compound & symmetry & case & method & remark & isotropic ⁶⁷Zn hyperfine coupling a [MHz] & axial ⁶⁷Zn hyperfine coupling b (A∥ = a + 2b) [MHz] \\
\hline
InGaZnO$_4$ & P2/m & W replacing Ga, Ga and Zn ordered in rows, charge +1, spin 1, about Cs symmetry, nucleus: Zn with 4 O at 1.95 to 2.03 Å, 3.24 Å from the atom with the most spin, mean of 2 alike & HSE06 hybrid DFT & the isotropic part lacks core polarization & 6.79 & 0.18 \\
bixbyite Y$_2$O$_3$ & - & Zn replacing Y, charge +1, spin 1, on the Y site with 6 O at a mean 2.28 Å, about C2 symmetry, nucleus: Zn with 4 O at 2.00 to 2.17 Å, part of the defect, 2.8 Å from the atom with the most spin & HSE06 hybrid DFT & a lower, rearranged state exists; the isotropic part lacks core polarization & -12.1 & -0.32 \\